First-principles data

* PbMg31Zn8O40 [I4/m, no. 87]: r²SCAN magnetic moment 0.00 Bohr magnetons per atom
* Rb2CuZnAlTe4 [I222, no. 23]: r2SCAN+rVV10 magnetic moment 0.00 Bohr magnetons per atom